Calculations on the surface reaction MoOF4_ads → MoF4_ads + O_ads on Mo(110) with 14.3 × 10¹⁴ cm⁻² of preadsorbed Zn (in-plane cell area 1.12 nm²) with r2SCAN+rVV10//rev-vdW-DF2 (remark: the same calculation in rev-vdW-DF2 missed its lab check on clean surfaces' barriers; DFT didn't follow the whole path) yield an activation barrier from the adsorbed reactant of 1.74 eV and an energy of the transition state relative to the gas-phase reactant of -0.21 eV.

Calculations on the reaction chd* → cyclo[CH2CHCHCHCHCH]* + H* on Ir(111) precovered with 3.1 acac per nm² (1.61 nm² cell, acac: acetylacetonate, chd: 1,3-cyclohexadiene) with rev-vdW-DF2 (remark: this method missed its lab check on clean surfaces' barriers; the layer has a lower arrangement that the search missed; the layer rearranges into a higher form than its reference, and a lower one may exist; the search may have missed a lower arrangement of the layer) yield an activation barrier from the adsorbed reactant of 0.88 eV and an energy of the transition state relative to the gas-phase reactant of 0.48 eV.

Calculations on the decomposition of chemisorbed or physisorbed CH3N(CH2)CH2CH2N(CH3)CH3 to surface-bound CH3N(CH3)CH2CH2N(CH2)CH2 and H on Co/Si-terminated CoSi2(110) with optB88-vdW//rev-vdW-DF2 (remark: the same calculation in rev-vdW-DF2 missed its lab check; the barrier may be too low, as DFT didn't follow the whole path) yield an activation barrier from the adsorbed reactant of 1.18 eV.

With r2SCAN+rVV10//rev-vdW-DF2, we obtain for Al(N(CH3)2)3* → Al(N(CH3)2)2* + N(CH3)2* on Al-terminated NiAl(100) (remark: the same calculation in rev-vdW-DF2 missed its lab check) an activation barrier from the adsorbed reactant of 0.74 eV and an energy of the transition state relative to the gas-phase reactant of -2.89 eV.